{"compound": "InGaZnO4 in the amorphous state", "system": "O atom (bonded to 1 In, 1 Ga and 2 Zn; 3.23 Å from the defect) at an O vacancy (charge 0; the missing O was bonded to 1 In and 2 Zn; nearest metals Zn at 1.9 Å, In at 1.9 Å, Zn at 2.3 Å, Ga at 2.8 Å and Ga at 3.0 Å)", "method": "LAK on r2SCAN geometries", "remark": "such values missed their lab check; a learned potential made the glass", "¹⁷O quadrupole coupling C_Q (eQV_zz/h) [MHz]": 3.56}